DFT results

Q: What does PET-OMAD-S+D3(BJ) (machine-learned potential) give for a two-dimensional structure of Hf2SSe3 (Pmn2_1) (2-layer slab)?
A: The energy of cleavage is 0.68 J m⁻².